Computed values

VWS₂Se₂, 2D form, constrained to the NbWS₂Se₂ lattice; DFT-PBE; DOS near EF (about ±0.2 eV): 0.554 states/eV per atom
Al3GaP4 in Cm, +3.6% uniaxial strain along [010], other dimensions held; DFT-PBEsol (remark: without LO-TO splitting); highest-frequency Γ mode without LO–TO splitting: 416 1/cm